First-principles data

O vacancy with added H near the amorphous SiO2/amorphous InGaZnO4 interface (model 2), 2.1 Å into the amorphous InGaZnO4 from interface 2
functional: HSE06
remark: one site in one model; not checked against measurements
dissociation energy for release of a free H atom, defect charge q = +1 in both initial and final states: 3.21 eV

As dangling bond (backed by one As, one Ga and one In) with added H near the interface of Al2O3 on As-terminated In0.5Ga0.5As(001), 0.9 Å into the In0.5Ga0.5As from interface 1, the upper As-terminated (001) face of In0.5Ga0.5As against Al2O3
functional: HISS
remark: one site in one model; a lower structure may be missing; includes a wider rearrangement of the stack; the defect moves or rebonds away from this site; not checked against measurements
energy cost of removing the bound H as a free atom with EF at the conduction band edge of In0.5Ga0.5As: 2.54 eV

Zn vacancy with added H near the interface of amorphous Al2O3 on amorphous InGaZn4O7, 2.4 Å into the amorphous InGaZn4O7 from interface 1
functional: HSE06
remark: one site in one model; includes a wider rearrangement of the stack; not checked against measurements
dissociation energy for release of a free H atom, defect charge q = 0 in both initial and final states: 5.37 eV
binding energy of H relative to a free H atom (positive if bound), Fermi level at the VBM of amorphous InGaZn4O7: 6.58 eV
energy gain on capture of a free H atom (positive if bound), Fermi level at the centre of the a-InGaZn4O7 gap: 4.53 eV
detachment energy of hydrogen as a free atom when the Fermi level lies at the conduction band edge of amorphous InGaZn4O7: 3.30 eV

C_Si–H complex near the interface between SiO2 and the polar faces of 4H-SiC, 3.2 Å into the 4H-SiC from interface 1, the Si face, (0001), of 4H-SiC against SiO2
functional: HISS
remark: one site in one model; not checked against measurements
dissociation energy for release of a free H atom, defect charge q = -1 in both initial and final states: 3.34 eV
H binding energy relative to the gas-phase atom (positive when bound, electron chemical potential at the 4H-SiC CBM): 3.26 eV

an O vacancy with added H near the interface of amorphous Al2O3 on amorphous InGaZnO4, 2.0 Å into the amorphous Al2O3 from interface 1
functional: HSE06
remark: one site in one model; a lower structure may be missing; the passivant doesn't stay bonded at the defect; includes a wider rearrangement of the stack; its depth differs with its charge; not checked against measurements
binding energy of H relative to a free H atom (positive if bound), Fermi level at the VBM of amorphous InGaZnO4: 6.72 eV
energy gain on capture of a free H atom (positive if bound), Fermi level at the centre of the a-InGaZnO4 gap: 5.41 eV
detachment energy of hydrogen as a free atom when the Fermi level lies at the conduction band edge of amorphous InGaZnO4: 4.10 eV

O vacancy with added H near the interface of SiO2 on Si(001) (model 2), 0.8 Å into the Si from interface 1
functional: HSE06
remark: one site in one model; the passivant doesn't stay bonded at the defect; includes a wider rearrangement of the stack; not checked against measurements
dissociation energy for release of a free H atom, defect charge q = 0 in both initial and final states: 1.71 eV
dissociation energy to release a free H atom with the Fermi level at midgap of Si (positive if bound): 1.71 eV
H binding energy with respect to the isolated atom, Fermi energy at the conduction-band edge of Si (positive if binding is favourable): 1.96 eV

N on O's site with added H near the interface of amorphous HfO2 on amorphous In3GaZn2O8, 6.4 Å into the amorphous In3GaZn2O8 from interface 1
functional: HSE06
remark: one site in one model; includes a wider rearrangement of the stack; the passivant doesn't stay bonded at the defect; not checked against measurements
dissociation energy for release of a free H atom, defect charge q = +3 in both initial and final states: 3.99 eV
dissociation energy for release of a free H atom, defect charge q = +1 in both initial and final states: 3.68 eV
binding energy of H relative to a free H atom (positive if bound), Fermi level at the VBM of amorphous In3GaZn2O8: 5.44 eV
energy gain on capture of a free H atom (positive if bound), Fermi level at the centre of the a-In3GaZn2O8 gap: 4.31 eV

Al on Ga's site with added H near the interface of amorphous HfO2 on amorphous InGaZnO4, 1.0 Å into the amorphous InGaZnO4 from interface 1
functional: r2SCAN
remark: one site in one model; not checked against measurements
binding energy of H relative to a free H atom (positive if bound), Fermi level at the VBM of amorphous InGaZnO4: 5.36 eV
energy gain on capture of a free H atom (positive if bound), Fermi level at the centre of the a-InGaZnO4 gap: 4.60 eV
detachment energy of hydrogen as a free atom when the Fermi level lies at the conduction band edge of amorphous InGaZnO4: 3.85 eV

V_O with added H near the a-HfO2/a-SiO2 interface, 1.2 Å into the amorphous HfO2 from interface 1
functional: HISS
remark: one site in one model; a nearby site is lower; a lower state of another sort isn't counted; a lower structure may be missing; the passivant doesn't stay bonded at the defect; not checked against measurements
dissociation energy for release of a free H atom, defect charge q = +2 in both initial and final states: 1.28 eV

vacant O site with hydrogen introduced, located close to where amorphous Al2O3 meets the (001) face of bixbyite In2O3, 0.0 Å into the bixbyite In2O3 from interface 1
functional: r2SCAN
remark: one site in one model; the passivant doesn't stay bonded at the defect; a nearby site is lower; a lower state of another sort isn't counted; not checked against measurements
binding energy with respect to free atomic hydrogen (positive if bound) for EF at the valence band edge of bixbyite-type In2O3: 4.07 eV
H binding energy Eb (free-atom reference, positive if bound, EF at bixbyite In2O3 midgap): 3.24 eV

N on O's site with added H near the interface of amorphous HfO2 on amorphous InGaZn4O7, 0.5 Å into the amorphous InGaZn4O7 from interface 1
functional: HISS
remark: one site in one model; not checked against measurements
dissociation energy for release of a free H atom, defect charge q = 0 in both initial and final states: 4.23 eV
detachment energy of hydrogen as a free atom when the Fermi level lies at the conduction band edge of amorphous InGaZn4O7: 3.10 eV

Ge on Ga's site with added H near the interface of amorphous Al2O3 on amorphous InGa3Zn2O8, 2.1 Å into the amorphous InGa3Zn2O8 from interface 1
functional: HSE06
remark: one site in one model; includes a wider rearrangement of the stack; not checked against measurements
dissociation energy for release of a free H atom, defect charge q = +1 in both initial and final states: 1.73 eV
binding energy of H relative to a free H atom (positive if bound), Fermi level at the VBM of amorphous InGa3Zn2O8: 5.46 eV
energy gain on capture of a free H atom (positive if bound), Fermi level at the centre of the a-InGa3Zn2O8 gap: 4.03 eV
detachment energy of hydrogen as a free atom when the Fermi level lies at the conduction band edge of amorphous InGa3Zn2O8: 2.60 eV

In on Si's site with added H near the interface of HfO2/SiO2 on Si0.75Ge0.25(001) strained to Si, 3.0 Å into the Si0.75Ge0.25 from interface 1, the upper (001) face of Si0.75Ge0.25 against SiO2
functional: r2SCAN
remark: one site in one model; not checked against measurements
dissociation energy for release of a free H atom, defect charge q = 0 in both initial and final states: 2.10 eV
binding energy relative to an isolated H atom (positive if bound) with the Fermi level at the valence band maximum of Si0.75Ge0.25: 2.10 eV
energy released on binding a free H atom with the Fermi level in the middle of the Si0.75Ge0.25 band gap: 1.89 eV
energy cost of removing the bound H as a free atom with EF at the conduction band edge of Si0.75Ge0.25: 1.61 eV

germanium substituting for indium together with added hydrogen near the amorphous HfO2/amorphous In2O3 interface, 3.1 Å into the amorphous In2O3 from interface 1
functional: HSE06
remark: one site in one model; includes a wider rearrangement of the stack; not checked against measurements
binding energy of H relative to a free H atom (positive if bound), Fermi level at the VBM of amorphous In2O3: 5.55 eV
energy gain on capture of a free H atom (positive if bound), Fermi level at the centre of the a-In2O3 gap: 4.53 eV
detachment energy of hydrogen as a free atom when the Fermi level lies at the conduction band edge of amorphous In2O3: 3.50 eV

an N dangling bond (backed by two Si) with added H near the interface of Si3N4 on Si(001), 0.7 Å into the Si from interface 1
functional: HSE06
remark: one site in one model; a lower structure may be missing; includes a wider rearrangement of the stack; this method missed its lab check
binding energy relative to an isolated H atom with the Fermi level at the Si valence band maximum (positive = bound): 4.31 eV

Si dangling bond (backed by three N) with added H near the interface of SiO2 on Si3N4, 6.8 Å into the amorphous Si3N4 from interface 1
functional: r2SCAN
remark: one site in one model; a nearby site is lower; a lower state of another sort isn't counted; a lower structure may be missing; not checked against measurements
dissociation energy for release of a free H atom, defect charge q = 0 in both initial and final states: 3.79 eV